When the (5,3) triple Shockley-type stacking fault on the (0001) plane of silicon carbide (SiC) (No. 186) (4H polytype, Zhdanov numbers counted towards the Si face) is calculated with PBEsol on r2SCAN geometries (remark: not checked against measurements), the fault energy is 16.4 mJ/m².